Simulation summary

Task: estimate the optB88-vdW result for an Ag_Cd center in hcp Cd (P63/mmc) (under +2% of biaxial strain in the (0001) plane, 6.25% Ag).
Answer: N(E) within ~0.4 eV of E_F 0.326 states/eV per atom